Formula  Space group  Theory  Result
VZnNaO4  No. 82  r2SCAN  atomic volume 15.2 Å³/atom
ZrWTc2  Fm-3m  r2SCAN  bandwidth of hyperbolic dispersion 0.00 eV; chroma √(a*² + b*²) 2; CIELAB lightness 84; CIELAB a* 1; b* value 2; lowest plasma energy ħω_p over all polarisations 4.12 eV
AgTi4C2I  No. 187  r2SCAN+rVV10  ρ 6.24 g/cm3; crystal binding energy relative to isolated atoms 5.46 eV atom⁻¹; D(EF) 0.635 per eV per atom
Au3NaSe2  No. 164  r2SCAN  atomic volume 26.8 Å³/atom